When He bound to the Al vacancy in hexagonal titanium aluminum carbide (Ti2AlC) (P6_3/mmc, No. 194) (He in 3-fold Ti coordination) is calculated with DFT (r2SCAN), the nearest He–Ti separation is 2.24 Å and the off-centre distance of helium from the closest ideal aluminum site (vacated) is 1.01 Å.